Computed values

r2SCAN gives beta-LiAl (+3% strain along [111], no Poisson relaxation) (remark: doubtful) a Drude plasma energy (in the basal plane) of 2.436 eV.